DFT results

[r2SCAN] MgIr2Sn2 (P-3m1): atomic volume = 18.8 A^3/atom
[HSE12] Mg4ZnGa, film, in (110) orientation,, ca. 12 Å thick, outermost gallium exchanged for aluminum: near-Fermi-level density of states (DOS, window half-width ≈ 0.2 eV) = 0.347 states/eV per atom
[optPBE-vdW] BaPtP2 (P2/m, monoclinic): near-Fermi-level density of states (DOS, window half-width ≈ 0.4 eV) = 0.129 states/eV per atom
[r2SCAN+SOC] HfZr2Ti2N5 (Immm, orthorhombic), (010) slab, t_film = 8.9 Å (remark: doubtful: it includes the strain energy of another functional's geometry): surface energy per unit area = 1.55 J m-2